[LAK] MnRh (space group Pm-3m): density of states within about 0.2 eV of the Fermi level = 0.998 states/eV per atom, mean Fermi velocity = 3.696 10⁵ m/s, spin polarisation near the Fermi level = 50.69 %, largest spin moment on one atom = 3.868 μB; vs measured: MnRh (tetragonal CuAu (L1_0) type, P4/mmm): ordered moment 2.3 μB (for Mn, 77 K, neutron diffraction)
[DFT (r2SCAN)] HgLi (space group No. 187): density of states within about 0.2 eV of the Fermi level = 0.415 states/eV per atom, mean Fermi velocity = 9.606 10⁵ m/s
[AM05] body-centered cubic K: density of states within about 0.2 eV of the Fermi level = 0.728 states/eV per atom, mean Fermi velocity = 8.467 10⁵ m/s
[PBE+D3(BJ)] orthorhombic CuSe2: density of states within about 0.2 eV of the Fermi level = 0.486 states/eV per atom